We ran DFT (PBE) on a (100)-oriented surface of LaRuSi₃ [I4mm, #107] (4.3 Å film) and found that its ⟨dNN⟩ is 2.543 Å, its slab thickness between the outermost nuclei is 2.323 Å and its shortest interatomic distance is 2.383 Å. When a (0001)-oriented surface of corundum-type indium oxide [R-3c, #167] (9.8 Å film) is calculated with DFT (PBE), the ⟨dNN⟩ is 2.105 Å, the slab thickness between the outermost nuclei is 7.580 Å and the shortest interatomic distance is 2.012 Å. We ran DFT (PBE) on a (110)-oriented surface of galena (lead sulfide) [Fm-3m, #225] (4.2 Å film) and found that its ⟨dNN⟩ is 2.730 Å, its slab thickness between the outermost nuclei is 1.996 Å and its shortest interatomic distance is 2.730 Å. We ran DFT (PBE) on a (100)-oriented surface of HfSnO₄ [P-42₁m, #113] (4.8 Å film) and found that its ⟨dNN⟩ is 1.990 Å, its slab thickness between the outermost nuclei is 4.450 Å and its shortest interatomic distance is 1.966 Å. When a (110)-oriented surface of WMoN [P2/m, #10] (9.9 Å film) is calculated with DFT (PBE), the ⟨dNN⟩ is 2.107 Å, the slab thickness between the outermost nuclei is 8.122 Å and the shortest interatomic distance is 2.052 Å. When the (11-20) surface of InGa2AlSb4 [P3m1] (6.6 Å film) is calculated with DFT (PBEsol), the ⟨dNN⟩ is 2.667 Å, the slab thickness between the outermost nuclei is 5.164 Å and the shortest interatomic distance is 2.619 Å. When a film with its surfaces parallel to the (100) planes of TaW (about 10 Å thick, with Ti for the outermost Ta) is calculated with DFT (PBEsol), the ⟨dNN⟩ is 2.690 Å, the height difference Δz between the highest and lowest atoms is 7.867 Å and the distance from a substituent to the closest unsubstituted atom of the slab is 2.709 Å. We ran DFT (PBE) on a (110)-oriented surface of TlIn [Imma, #74] (5.6 Å film) and found that its ⟨dNN⟩ is 3.292 Å, its slab thickness between the outermost nuclei is 3.767 Å and its shortest interatomic distance is 3.167 Å. We ran DFT (PBEsol) on a two-dimensional crystal of Mo₂NbReS₈ and found that its ⟨dNN⟩ is 2.388 Å, its height difference Δz between the highest and lowest atoms is 3.174 Å, its lattice parameter along the a axis is 6.305 Å, its cell parameter along the b axis is 10.92 Å, its average distance between Re and its 6 nearest neighbours is 2.378 Å and its average distance between Nb and its 6 nearest neighbours is 2.433 Å. We ran r2SCAN meta-GGA on a (11-20)-oriented surface of CdHg₂SeTe₂ [P3m1, #156] (4.6 Å film) and found that its ⟨dNN⟩ is 2.679 Å, its slab thickness between the outermost nuclei is 2.977 Å and its shortest interatomic distance is 2.581 Å. We ran DFT (PBE) on the (100) surface of TiPtSi2 [Pmn21] (3.6 Å film) and found that its ⟨dNN⟩ is 2.404 Å, its slab thickness between the outermost nuclei is 1.898 Å and its shortest interatomic distance is 2.363 Å. We ran DFT (PBEsol) on the (0001) surface of α-Ti [P63/mmc] (9.2 Å film) and found that its ⟨dNN⟩ is 2.706 Å, its slab thickness between the outermost nuclei is 6.663 Å and its shortest interatomic distance is 2.706 Å. We ran DFT (PBE) on a (11-20)-oriented surface of In₅NP₂As₂ [R3m, #160] (8.3 Å film) and found that its ⟨dNN⟩ is 2.454 Å, its slab thickness between the outermost nuclei is 7.301 Å and its shortest interatomic distance is 2.110 Å. When a (100)-oriented surface of Co₂ZrSi₂ [I4/mmm, #139] (5.6 Å film) is calculated with DFT (PBEsol), the ⟨dNN⟩ is 2.316 Å, the slab thickness between the outermost nuclei is 3.967 Å and the shortest interatomic distance is 2.164 Å. We ran DFT (PBEsol) on the (010) surface of InGa5P6 [Cm] (11.7 Å film) and found that its ⟨dNN⟩ is 2.352 Å, its slab thickness between the outermost nuclei is 10.53 Å and its shortest interatomic distance is 2.322 Å. When a two-dimensional crystal of ordered Hf₀.₇₅Zr₀.₂₅Se₂ [P2/m, #10] (1 layer) is calculated with PBE+D3(BJ), the ⟨dNN⟩ is 2.672 Å, the height difference Δz between the highest and lowest atoms is 3.172 Å, the lattice parameter along the a axis is 6.462 Å and the cell parameter along the b axis is 7.487 Å.